According to rev-vdW-DF2, CH₃CHI on Mo(110) in the presence of preadsorbed acac (2.3 ligands/nm²) (1.75 nm² cell, acac: acetylacetonate) (remark: an adsorbed state may be short-lived; the layer has a lower arrangement that the search missed) has a C–H bond length in the adsorbate of 1.10 angstrom.

According to rev-vdW-DF2, CH4 adsorbed on Si-terminated IrSi(011) (axes b < a < c) precovered with 8.9 CH3 per nm² (1.57 nm² surface supercell) (remark: the layer rearranges into a lower form than its reference) has a C–H bond length in the adsorbate of 1.10 angstrom.

At the rev-vdW-DF2 level, TaH3(cyclo[CCHCHCHCH])Cp adsorbed on N-terminated ε-TaN(10-11) (remark: an adsorbate's ring lies on the surface, and has nearly left its metal) shows a C–H bond length in the adsorbate of 1.15 angstrom and a d_max(Ta-H) within the adsorbate of 2.00 angstrom.